isolated system of one neutral hafnium atom and one neutral osmium atom, lowest-energy electronic solution found, head-on encounter, energy as E<sub>CM</sub>; scalar-relativistic ωB97M-V (remark: not checked against measurements; lacks spin-orbit coupling, which matters here); distance of closest approach at 1 eV 1.714 Å; distance of closest approach at 3 eV 1.666 Å; distance of closest approach at 10 eV 1.557 Å; distance of closest approach at 30 eV 1.401 Å; distance of closest approach at 100 eV 1.186 Å
isolated system of one neutral silicon atom and one neutral bromine atom, lowest state found, E(AB) − E(A) − E(B); scalar-relativistic LDA (remark: not checked against measurements); E<sub>int</sub> at R = 0.5 Å 999.0 eV; E<sub>int</sub> at R = 0.6 Å 565.7 eV; E<sub>int</sub> at R = 0.7 Å 330.1 eV; E<sub>int</sub> at R = 0.8 Å 205.2 eV; E<sub>int</sub> at R = 0.9 Å 134.0 eV; E<sub>int</sub> at R = 1 Å 89.76 eV
the reaction Cu(cyclo[CCH2CH2CHCHCH2CH2CH])(hfac)* → Cu(hfac)* + cyclo[CCH2CH2CHCHCH2CH2CH]* on Al-terminated θ-CuAl2(001), hfac: hexafluoroacetylacetonate; harmonic transition-state theory on optB88-vdW//rev-vdW-DF2 (remark: the same calculation in rev-vdW-DF2 missed its lab check on barriers; the surface itself rearranges; the saddle has no imaginary mode on a rigid slab); log10 of the rate constant of the forward reaction in s⁻¹ at 200 °C 2.2; log10 of the rate constant of the forward reaction in s⁻¹ at 300 °C 4.0; log10 of the rate constant of the forward reaction in s⁻¹ at 400 °C 5.3
gas-phase reaction SiEt(OMe)3 → SiEt(OMe)2 + OMe; PBE0-D3(BJ) (remark: not checked against measurements); BDE_298 477.6 kJ/mol; reaction entropy at a temperature of 298 K and a pressure of 1 bar 179 J/(mol K)
one Cr atom on suspended single-layer 1T-HfSe<sub>2</sub> with a closest-spaced pair of V_Se, one per face; HSE06+rVV10 on r2SCAN+rVV10 geometries (remark: the same calculation in r2SCAN+rVV10 missed its lab check; the empty opening is metastable); binding energy at the most stable site, relative to the free atom (positive = bound) 2.57 eV; penetration transition-state energy vs. free atom -1.44 eV; lowest-energy-site energy with respect to an adatom on the pristine monolayer -0.53 eV; transition-state energy for passing through the sheet, relative to an adatom on the pristine sheet 0.60 eV
elementary step *Al(CH<sub>3</sub>)<sub>3</sub>Cl + *Rh(PF<sub>3</sub>)<sub>2</sub> → *Rh(CH<sub>3</sub>)(PF<sub>3</sub>)<sub>2</sub> + *Al(CH<sub>3</sub>)<sub>2</sub>Cl on the Rh(111) surface; harmonic transition-state theory on r2SCAN+rVV10//rev-vdW-DF2 (remark: the same calculation in rev-vdW-DF2 missed its lab check on barriers; a lower path, on which other bonds change too, may exist; only an estimate, as no saddle converged; the slab's lower magnetic state isn't used); lg(k<sub>rev</sub>/s⁻¹) at 300 °C, site-normalised, unit coverages -2.2
amorphous Si3N4 with 4.3 NH2 and 4.3 NH per nm², reaction N-H* + Hf(MeCp)2Me(OMe) → N-Hf(MeCp)2(OMe)* + CH4 (Hf(MeCp)2Me(OMe) = methoxo(methyl)bis(methylcyclopentadienyl)hafnium), 1.16 nm² cell, gas at 10 Pa; transition-state theory on rev-vdW-DF2//r2SCAN+rVV10 (remark: this method missed its lab check on sticking probabilities; its edge-sharing tetrahedra may be unusually reactive; one patch of a glass that a learned potential made; the slab has a lower form; with estimated vibrations); log10 of the rate constant from the adsorbed state in s⁻¹ at 250 °C 1.4
gaseous SiF2(OMe)⁻, singlet, anion of: difluoro(methoxo)silicon; ωB97X-D3(BJ); silicon–fluorine distance (centre to ligand) 1.691 Å; internuclear separation R(Si–O) 1.718 Å; ∠F–Si–F 95 °; F–Si–O valence angle 98 °
amorphous In-Ga-Zn-O (In:Ga:Zn = 1:2:1), O atom (bonded to 1 In, 1 Ga and 2 Zn; 3.14 Å from the defect) at interstitial H (charge -1; as H on metal; nearest metals Zn at 1.7 Å, Ga at 1.9 Å, Zn at 2.6 Å, Ga at 2.9 Å and In at 3.0 Å); HSE06 on r2SCAN geometries (remark: such values missed their lab check; a learned potential made the glass; usually not the lowest form at this charge; includes a lasting rearrangement of the glass); NQCC C_Q for ¹⁷O 2.16 MHz
gaseous ZnEtF⁺, doublet, cation of: ethylfluorozinc; ωB97X-D3(BJ); charge on the Zn atom from Hirshfeld population analysis (HPA) 0.84 e; Hirshfeld charge of the ethyl ligand 0.46 e; charge on the F atom from Hirshfeld population analysis (HPA) -0.30 e; unpaired spin population on zinc from Hirshfeld analysis 0.22; Hirshfeld spin pop. on Et 0.74; unpaired spin population on fluorine from Hirshfeld analysis 0.04
iridium (space group Fm-3m, #225), (111)[-1-12] shear loading, all other σ<sub>ij</sub> = 0; r2SCAN meta-GGA; energy increase ΔE relative to the unsheared crystal at 1.4% shear strain 1.9 meV atom⁻¹; energy increase ΔE relative to the unsheared crystal at 3.5% shear strain 11.9 meV atom⁻¹; energy increase ΔE relative to the unsheared crystal at 7% shear strain 47.9 meV atom⁻¹; energy increase ΔE relative to the unsheared crystal at 10.5% shear strain 106.6 meV atom⁻¹; energy increase ΔE relative to the unsheared crystal at 14% shear strain 184.4 meV atom⁻¹
polar orthorhombic (Pca21) Hf0.5Zr0.5O2 with Ge on 6.25% of the cation sites, (111) film at 0% biaxial strain, one quasi-random Hf15Zr15Ge2O64 cell, uniform polarization reversal through the tetragonal structure; HSE06 on r2SCAN+rVV10 geometries (remark: not checked against measurements); ferroelectric switching barrier 26.4 meV per formula unit
amorphous In-Ga-Zn-O (In:Ga:Zn = 4:2:3), O atom (bonded to 2 In and 2 Zn at 2.03 to 2.20 Å), no defects, quench #5; HSE06 on r2SCAN geometries (remark: such values missed their lab check; a learned potential made the glass); NQCC C_Q for ¹⁷O -1.96 MHz
amorphous Al2O3 with 7.2 OH per nm², reaction [C2H5O]* + Ru(tmm)(CO)3 → [C2H5O]Ru(tmm)(CO)2* + CO (Ru(tmm)(CO)3 = tricarbonyl(trimethylenemethane)ruthenium) at a full inhibitor layer of ethanol (bound by EtOH + OH* → C2H5O* + H2O; 5.4 per nm²), less one molecule per cell,, 1.11 nm² cell; ωB97M-V//r2SCAN+rVV10 (remark: not checked against measurements; one patch of a glass that a learned potential made; the separated products may be too high; the slab has a lower form); ΔE<sub>r</sub> for non-interacting reactants going to non-interacting products 0.90 eV
bare copper(111), reaction Hf(NMe2)4 → C8H23HfN4* + H* (by C-H scission; Hf(NMe2)4 = tetrakis(dimethylamido)hafnium) at a full inhibitor layer of trichloro(propyl)silane (bound by Si(nPr)Cl3 → SiC3H7Cl2* + Cl*; 2.0 per nm²), cell footprint 1.48 nm²; rev-vdW-DF2//r2SCAN+rVV10 (remark: not checked against measurements; the inhibitors move aside, over an unknown barrier); E(adsorbed products) − E(separated reactants) -0.67 eV
amorphous InGaZnO<sub>4</sub> quenched at 3 K/ps, O atom (bonded to 1 In, 1 Ga and 2 Zn; 3.05 Å from the defect) at interstitial H (charge -1; as H on metal; nearest metals In at 1.8 Å, Zn at 1.9 Å, Zn at 2.1 Å, Zn at 2.3 Å and In at 3.2 Å); LAK on r2SCAN geometries (remark: such values missed their lab check; a learned potential made the glass; usually not the lowest form at this charge; includes a lasting rearrangement of the glass); NQCC C_Q for ¹⁷O -3.71 MHz
H/O/TiN(111) with a full O layer on the next-layer N sites and an H:O ratio of 1:3, H sitting on O, tricarbonyl(cycloheptatriene)molybdenum adsorbed, cell footprint 0.93 nm²; r2SCAN+rVV10; change in the cell's dipole moment on adsorption (positive if its positive end points outward) 0.19 e Å; change in work function upon adsorption -0.38 eV; zero-point energy correction to the adsorption energy 0.03 eV; harmonic-limit adsorption entropy at 250 °C, 1 bar -198 J/(mol K)
second reaction intermediate (IM2) in the aqueous-phase Ga–P scission of the GaP model cluster Ga(OH)<sub>2</sub>(H<sub>2</sub>O)-PH<sub>2</sub> by HF, 2 further explicit waters, etchant at 1 mol/L, a path on which the metal first binds the new group; at this point: with the bond whole and a new group other than water on the metal; ωB97M-V/SMD//B3LYP-D4; Wiberg bond index of the Ga–P bond to the leaving group 0.46; central Ga atomic charge (IAO) 1.25 e; IAO charge on the leaving P 0.24 e; Ga–F Wiberg index for the newly created bond 0.53
H<sub>2</sub>S/zb-ZnS(110) (one molecule per top-layer Zn, 1/3 dissociated into SH and H), band of the S-H stretch of SH2 bonded to Zn (the 2nd highest in wavenumber of 6 such; 3 modes per cell), cell covering 1.2 square nanometres; DFT (PBEsol); intensity-weighted band center in the harmonic approximation 2251 cm⁻¹
hexacoordinate site on the (01-12) face of GaF<sub>3</sub>, reaction GaCl2* + F* + SiCl4(g) → GaCl3* + SiFCl3(g) at a top Ga atom (originally bonded to 6 F), simulation cell with a 2.01 nm² cross-section parallel to the surface; rev-vdW-DF2//r2SCAN+rVV10 (remark: not checked against measurements; a state may be metastable); reaction energy for uptake of the ligand 0.02 eV
zinc telluride (space group F-43m, #216), shear displacement of 1/2[1-10] across the (111) slip plane, on the shuffle plane, electron density n<sub>e</sub> = 10×10²⁰ /cm³ (free carriers); LDA on r2SCAN geometries (remark: not checked against measurements); unstable stacking fault energy γ<sub>usf</sub> with in-plane relaxation also allowed 368 mJ/m²
hcp Ru asymmetric 22° GB (10 -9 -1 7)/(5 -11 6 7) with interstitial O, site 11 of 136, sorted from most to least stable with an ML potential, 0.84 solute atoms nm⁻²; DFT (PBEsol) (remark: not checked against measurements; the solute changed the boundary's structure); segregation energy E<sub>seg</sub>, referenced to the lowest-energy site in bulk Ru (negative means segregation is favorable) -2.15 eV
C (space group Fd-3m), Mo on C's site, charge +1, 1 unpaired electron, no free-carrier scattering; r2SCAN + T-matrix and Boltzmann transport (remark: this method missed its lab check on dopants that give free carriers; leaves out scattering by the defect's spin or reorientation; rough, as it's largely extrapolated to long waves; rough, as its electronic state depends on the k-points); phonon thermal conductivity at 300 K and a defect density of 1 × 10²¹ cm⁻³ 78.0 W/m-K
gas-phase dissociation SiH2(NMe3)⁻ (in loosely held pieces) → SiH(NMe3)⁻ (as loosely held pieces) + H; ωB97M-V//ωB97X-D3(BJ) (remark: not checked against measurements; a ground state's spin is unsure; the ion is at best metastable; a dipole-bound anion wouldn't show in this basis); dissociation energy at 0 K 3.15 eV
solid Rh(C5H4NO2)(CO)2 (C5H4NO2 has SMILES O=c1ccccn1[O-]), crystal of discrete molecules packed in P21/c, 4 f.u. in the primitive cell; rev-vdW-DF2; mass per unit volume 2.255 g cm⁻³; length of the unique-axis lattice vector 10.828 Å
P replacing Al at the coincidence interface of NiAl(110) with O-terminated α-quartz SiO<sub>2</sub>(0001), one solute per 1.74 nm² of interface, lattice-matched at 15:8 surface cells with a 30° twist, mismatch strain of 2.9% and 0.8% taken up by SiO<sub>2</sub>; RPBE (remark: not checked against measurements; an idealized interface, with no sites tried inside the SiO2; the partner has distorted); segregation energy at the most stable site, relative to a substitutional site in bulk NiAl (negative = favorable segregation) -1.30 eV
amorphous GaZnO_x (Ga/Zn = 5/1), H atom (neighbours Ga at 1.60 Å (which has 3 O), Zn at 1.84 Å (3 O); nearest O at 2.58 and 2.60 Å) at an O vacancy holding one H (charge +1; as H on metal; the missing O was bonded to 2 Ga and 2 Zn; nearest metals Ga at 1.9 Å, Zn at 2.0 Å, Zn at 2.3 Å, Ga at 2.4 Å and Ga at 3.2 Å); r2SCAN meta-GGA (remark: such values missed their lab check, which had only other elements; a learned potential made the glass); ²H NMR quadrupolar coupling parameter C_Q 0.087 MHz; quadrupole asymmetry parameter η 0.02
atomic P overlayer on Si-terminated RhSi(011) in the MnP structure, with axes b < a < c, 1.58 nm² of surface per periodic cell; RPBE//rev-vdW-DF2 (remark: not checked against measurements; at best metastable in rev-vdW-DF2); E<sub>f</sub> per adsorbate at 16.4 nm⁻² (average, referenced to PH<sub>3</sub>(g) and H<sub>2</sub>(g)) -0.02 eV
amorphous SiBCN with 8 at.% H (Si<sub>28</sub>B<sub>24</sub>N<sub>54</sub>C<sub>8</sub>H<sub>10</sub> model), reaction B-C + H2O → B-OH + H-C of one molecule with one B-C bond, at one 1.59 Å bond picked for a low transition state, with the attacked B bonded to 2 N and 1 C, and the leaving C to 3 B and 1 Si at angles of 99°, 116° and 126° to the bond, before the molecule comes; r2SCAN+rVV10 (remark: the glass is a bond-switching model); net charge on the attacked B by Bader partitioning 2.14 e; AIM charge on the departing carbon atom -2.58 e
an isolated pair of neutral Ti and Rh atoms, lowest electronic state found, relative to the separate atoms; scalar-relativistic MP2 (remark: not checked against measurements; less sure, as one determinant describes the pair poorly; far from CCSD(T), as second order isn't enough); E<sub>int</sub> at R = 1.4 Å 5.633 eV; E<sub>int</sub> at R = 1.6 Å -3.318 eV
BCl<sub>3</sub> adsorbed on hydroxylated monoclinic HfO<sub>2</sub>(-111) with 2.3 × 10¹⁴ terminal and 2.3 × 10¹⁴ bridging OH per cm², molecularly adsorbed at 0.76 per nm²; RPBE-D3//r2SCAN+rVV10 (remark: not checked against measurements; a bond of the surface opens); ΔE<sub>ads</sub> (negative means binding) -1.85 eV
bare RuAl(110), C atom (in C2H6N; bonded to 3 H and N) of reacted Sn(NMe2)4 (split into C6H18N3Sn (on Al and Ru) and C2H6N (on Al and Ru)), coverage 1.00 per nm²; r2SCAN on r2SCAN+rVV10 geometries (remark: other products may be lower); ground-state Bader charge of C 0.33 e; Bader atomic charge q(C) in the core-hole final state, hole charge counted -0.77 e; adsorbate's uptake of Bader electrons in response to core ionisation (overstates the charge transfer) 0.58